Cs2Ag2NiPdSe4 in Pmm2 | CAM-B3LYP | computed band gap: 2.86 eV
CdGa2AsPO7 in R3 | DFT (r2SCAN) | formation energy: -1.71 eV per atom
MnFe3 in R-3m, +2.4% uniaxial strain along [0001] | DFT-PBEsol (remark: doubtful) | energy relative to the unstrained cell: 6.149 meV/atom
rhombohedral BiAlO3, (10-10) biaxial strain, ε = +2% | GW (G0W0 from HSE06) | computed smallest direct gap: 4.410 eV